First-principles data

Ba2OsH6 (space group P-3m1) | PBE | E$_{form}$: -0.4 eV atom⁻¹
Cu3BSe3 (space group R3c) | HSE06 | calculated min. direct gap: 1.71 eV
RbNbO$_3$ (space group I-43m) | r2SCAN+rVV10 | calculated band gap: 2.5 eV
Ba2HgSb2 (space group Cmc21) | r2SCAN | calculated band gap: 0.3 eV
Re$_2$N (space group P6$_3$/mmc) | r2SCAN | atomic volume: 11 Å^3/atom
ScMoI2Br4 (space group Pmma), element: I | r2SCAN+U+rVV10 | principal EFG component V$_{zz}$ at I: -43.64 10²¹ V/m² | EFG asymmetry parameter η at I: 0.33 | ¹²⁷I quadrupolar coupling constant C$_Q$: 726.1 MHz | highest pure quadrupole resonance frequency of iodine-127: 213.5 MHz
MnTi$_2$Cl$_6$ (space group C2/m) | r2SCAN+U+rVV10 | magnetization M: 0.0 μB/atom
Hf$_2$GeN$_4$ (space group Fd-3m) | r2SCAN | atomic volume: 12 Å^3/atom
β-TiCl$_3$ | rev-vdW-DF2 | density: 2.71 g cm⁻³ | energy relative to competing phases: -62 meV/atom | DOS(E$_F$): 0.66 per eV per atom; vs experimental value: TiCl3 (hexagonal): density 2.64 g/cm³ (298 K)
BaLa2S4 (space group I-42d) | HSE06, on the structure from r2SCAN+rVV10, of the electrons alone, at long wavelengths | index of refraction calculated with HSE06: 2.505 | optical birefringence from the HSE06 hybrid functional: 0.025
hexagonal CoS | PBE | density: 6.07 g cm⁻³ | energy relative to competing phases: 196 meV/atom | E$_{coh}$: 4.32 eV atom⁻¹ | DOS(E$_F$): 0.83 per eV per atom; vs experimental value: density 5.45 g/cm³ (sulfur-rich CoS1+x, x = 0.04-0.13), cohesive energy 4.1 eV per atom
LiBO2 (space group P212121) | G0W0 from r2SCAN, before the exciton | calculated E$_g$ (G0W0, no excitonic correction): 11.49 eV